Computed values

We ran LDA on Nb2W2SSe7 (Pm) (remark: doubtful) and found that its density of states N(E) averaged over approximately EF ± 0.4 eV is 0.368 states/eV per atom.
When a sheet of Hf2ZrTiN4Br4 (Fmm2) (1 layer) is calculated with r2SCAN+D3(BJ), the average distance from each atom to its closest neighbor is 2.269 Å, the thickness t measured between outermost atomic centres is 5.805 Å, the lattice constant a is 7.040 Å and the cell parameter along the b axis is 8.095 Å.
When 2H-TaS2 (P63/mmc) is calculated with LDA, the density of states N(E) averaged over approximately EF ± 0.2 eV is 0.753 states/eV per atom.
When a two-dimensional (2D) nanosheet of rhombohedral boron nitride (4-layer slab) is calculated with r2SCAN+rVV10 (remark: doubtful), the valence band maximum below the vacuum level is 6.10 eV.